DFT results

## Zr6N2H (Pnnm)
anisotropic Eliashberg theory in r2SCAN results
superconducting transition temperature from anisotropic Eliashberg theory with the r2SCAN functional: 2.2 K

## Ba6PdAu2 (Pnnm)
anisotropic Eliashberg theory in r2SCAN results
superconducting transition temperature from anisotropic Eliashberg theory with the r2SCAN functional: 0.0 K